Calculated properties

Calculations on Si solute atom in the [001]-tilt Σ5 (310) symmetric grain boundary of bcc W (1 solute atom per 0.79 nm²) with DFT (r2SCAN) (remark: not checked against measurements) yield an E_seg^FS (substitutional site in bulk W → most stable site on either fracture surface, negative = bound) of -2.77 eV.